First-principles data

[binary-encounter-Bethe (BEB) theory on G0W0 levels//ωB97X-D3(BJ)] gaseous Si(SiH3)F, name: fluoro(silyl)silicon (remark: not checked against measurements): electron-impact TICS at 10 eV = 0.312 Å², electron-impact TICS at 12 eV = 0.798 Å², electron-impact TICS at 15 eV = 2.00 Å², electron-impact TICS at 20 eV = 4.19 Å², electron-impact TICS at 30 eV = 7.09 Å², electron-impact TICS at 50 eV = 8.99 Å²
[HSE06] beta-Si3N4 (P63/m), C on Si's site, net spin 1 μB at charge -1 and 0 μB at charge -2 (remark: one charge is never the lowest (negative U)): generalised configuration coordinate offset ΔQ between the -1 and -2 charge states = 2.30 amu^½ Å, largest shift in atomic position between the relaxed -1 and -2 charge states = 0.41 angstrom
[PW6B95-D3(BJ)//ωB97X-D3(BJ)] reactant complex (RC) for the insertion reaction CuI + SiF₂ → Cu(SiF₂I) in the gas phase, singlet (remark: not checked against measurements): 298 K enthalpy referenced to the isolated reactants = -123.0 kJ/mol
[LDA] antiparallel bilayer of GaSe-type GaTe sliding from AbbA BaaB to AbbA CbbC stacking, sites lettered from the bottom, anions in capitals (remark: not checked against measurements): a (fixed at the monolayer value) = 4.012 angstrom, Eb,slide out of AbbA CbbC stacking = 23.80 meV per unit cell, sliding barrier per area (out of AbbA CbbC stacking) = 1.707 meV/Å², ΔE_slide out of AbbA BaaB stacking = 20.55 meV per unit cell, peak interlayer shear stress (out of AbbA CbbC stacking) = 393 MPa